orthorhombic ordered Cd0.75Hg0.25S0.25Se0.25Te0.5 in Amm2, orthorhombic; PBEsol; K_0: 47 GPa
tetragonal ordered Zn0.2Cd0.8Se in I-4, tetragonal; PET-OMAD-S (machine-learned potential); K_0: 54 GPa